We ran DFT-PBEsol on CsCl-type cobalt monoaluminide and found that its mean atomic volume is 11 A^3/atom.
When Ni2RuW (I4/mmm) is calculated with MACE-MPA-0 (machine-learned potential), the mean atomic volume is 13 A^3/atom.
When Cu8Pt (I4/mmm) is calculated with DFT-r2SCAN, the mean atomic volume is 12 A^3/atom.
When SiSnY (Fdd2) is calculated with DFT-HSE06, the mean atomic volume is 24 A^3/atom.